DFT results

RhPt<sub>4</sub>(10-11) surface (R-3m, rhombohedral), film thickness 7.1 Å by hybrid DFT (HSE06) → electron work function 5.58 eV